| Formula | System | Functional | Remark | Relative energy (enthalpy) with respect to AbbA BccB stacking [meV per unit cell] |
|---|---|---|---|---|
| a parallel bilayer of GaS midway between AbbA BccB and AbbA CaaC stacking | under a vertical pressure of 4 GPa, sites lettered from the bottom, anions in capitals | HSE06-D3(BJ) on r2SCAN+rVV10 geometries | not checked against measurements; sensitive to the layer spacing, which this method didn't relax | 47.93 |